First-principles data

According to MACE-MPA-0 (machine-learned potential), Ni (-0.75% uniaxial deformation along [111]) has an E_strained − E_unstrained of 0.653 meV/atom and a stress along the uniaxial loading direction (positive for tension) of -2.565 GPa.
At the PET-OMAD-S (machine-learned potential) level, Ga8P4As3Sb [P3m1] (-1% uniaxial deformation along [11-20]) shows an E_strained − E_unstrained of 0.694 meV/atom and a stress along the uniaxial loading direction (positive for tension) of -1.005 GPa.
According to SevenNet-0 (machine-learned potential), Sr2CuO3 [Immm] (+3% biaxial (100) strain at constant perpendicular cell length) has an E_strained − E_unstrained of 19.91 meV/atom and a mean biaxial stress (tension positive) of 6.598 GPa.
At the rev-vdW-DF2 level, Sb4Te3 [R-3m] (-1.5% biaxial strain in the (0001) plane) shows an E_strained − E_unstrained of 3.305 meV/atom and a mean biaxial stress (tension positive) of -1.092 GPa.
According to PBEsol, RuAsSe [P21] (+3% equibiaxial strain in (001)) has an E_strained − E_unstrained of 31.43 meV/atom and a mean biaxial stress (tension positive) of 9.235 GPa.
According to PET-OMat-S (machine-learned potential), Zr3In2Ga [P4/mmm] (-2.25% uniaxial deformation along [100]) has an E_strained − E_unstrained of 4.159 meV/atom and a stress along the uniaxial loading direction (positive for tension) of -2.896 GPa.
According to SevenNet-l3i5 (machine-learned potential), Ga7P5Sb2 [R3m] (+1.5% biaxial (10-10) strain at constant perpendicular cell length) has an E_strained − E_unstrained of 4.605 meV/atom and a mean biaxial stress (tension positive) of 2.061 GPa.
At the GFN1-xTB (tight binding) level, TiV3C3 [R3m] (-3% equibiaxial strain in (0001)) shows an E_strained − E_unstrained of 14.13 meV/atom and a mean biaxial stress (tension positive) of -9.679 GPa.
At the PBEsol level, InGa3Al2As2Sb4 [P1] (+1% uniaxial deformation along [010]) shows an E_strained − E_unstrained of 0.668 meV/atom and a stress along the uniaxial loading direction (positive for tension) of 0.818 GPa.
At the rigid-ion Morse (force field) level, CaZrSiGeO7 [P1] (-1.6% equibiaxial strain in (001)) shows an E_strained − E_unstrained of 5.317 meV/atom and a mean biaxial stress (tension positive) of -4.146 GPa.
At the Stillinger-Weber (force field) level, Cd4S2SeTe [P3m1] (-3% uniaxial deformation along [0001]) shows an E_strained − E_unstrained of 6.903 meV/atom and a stress along the uniaxial loading direction (positive for tension) of -2.653 GPa.
According to PET-OMAD-S (machine-learned potential), Nb6C5N [P-31m] (-0.5% equibiaxial strain in (0001)) has an E_strained − E_unstrained of 1.022 meV/atom and a mean biaxial stress (tension positive) of -3.046 GPa.
At the PET-MAD-S 1.6 (machine-learned potential) level, Cu2GaAlO4 [P-3m1] (+0.8% equibiaxial strain in (0001)) shows an E_strained − E_unstrained of 1.365 meV/atom and a mean biaxial stress (tension positive) of 2.579 GPa.
At the PET-MAD-S 1.6 (machine-learned potential) level, InGa2Sc3N6 [Amm2] (+2% biaxial strain in the (001) plane, other dimensions held) shows an E_strained − E_unstrained of 10.92 meV/atom and a mean biaxial stress (tension positive) of 6.522 GPa.
At the PET-OMAD-S (machine-learned potential) level, CaIn2Te4 [I422] (-3% equibiaxial strain in (001)) shows an E_strained − E_unstrained of 10.42 meV/atom and a mean biaxial stress (tension positive) of -1.782 GPa.
At the PBEsol level, K2TeBrCl5 [I4mm] (-2.4% uniaxial deformation along [100]) shows an E_strained − E_unstrained of 1.569 meV/atom and a stress along the uniaxial loading direction (positive for tension) of -0.561 GPa.
At the r2SCAN+D3(BJ) level, HfZrSe2Te2 [P-3m1] (+1% biaxial strain in the (0001) plane, other dimensions held) shows an E_strained − E_unstrained of 1.665 meV/atom and a mean biaxial stress (tension positive) of 1.077 GPa.
At the r2SCAN+rVV10 level, TiSnPtS6 [P3m1] (-0.8% equibiaxial strain in (0001)) shows an E_strained − E_unstrained of 1.688 meV/atom and a mean biaxial stress (tension positive) of -1.559 GPa.
At the PET-OMAD-S (machine-learned potential) level, La2Pd3CuGa4 [P-4m2] (-2.4% uniaxial deformation along [100]) shows an E_strained − E_unstrained of 1.065 meV/atom and a stress along the uniaxial loading direction (positive for tension) of -0.789 GPa.
According to r2SCAN+D3(BJ), TlGaSSe [P3m1] (+0.75% uniaxial deformation along [1-100]) has an E_strained − E_unstrained of 0.282 meV/atom and a stress along the uniaxial loading direction (positive for tension) of 0.477 GPa.
At the MACE-MPA-0 (machine-learned potential) level, Sc5PSe4 [I4/m] (+0.8% uniaxial deformation along [100]) shows an E_strained − E_unstrained of 0.479 meV/atom and a stress along the uniaxial loading direction (positive for tension) of 0.938 GPa.
According to SevenNet-0 (machine-learned potential), SbInF6 [R-3] (-2.25% biaxial strain in the (0001) plane, other dimensions held) (remark: doubtful: it relaxed to a cell whose proportions differ from the given one's by over 8%) has an E_strained − E_unstrained of 0.823 meV/atom and a mean biaxial stress (tension positive) of -0.290 GPa.
At the r2SCAN+rVV10 level, SnBr2 [Pnma] (+1.5% uniaxial deformation along [001]) shows an E_strained − E_unstrained of 0.209 meV/atom and a stress along the uniaxial loading direction (positive for tension) of 0.162 GPa.
According to r2SCAN, ordered Al0.5Ga0.5Te [P4/nmm] (-1.5% biaxial (001) strain at constant perpendicular cell length) has an E_strained − E_unstrained of 4.798 meV/atom and a mean biaxial stress (tension positive) of -2.254 GPa.